Formula	Symmetry	Functional	Result
NaCrGeSe3	P21/m	r²SCAN+rVV10	m*e (∥ layers) 1.0 m0; density-of-states mass of conduction electrons 1.9 m0; effective DOS Nc (T = 300 K) 6.5e+19 cm^-3; energy distance to the next-lowest conduction band with the same spin orientation 0.08 eV; energy distance to the bottom of the conduction band of opposite spin 0.59 eV; effective mass of holes 0.73 m0
C14H16BrNO4	P21	r²SCAN+rVV10	average Bader volume of C 9.3 Å3; average Bader volume of H 6.4 Å3; average Bader volume of O 15.3 Å3; average Bader volume of N 13.5 Å3; average Bader volume of Br 35.5 Å3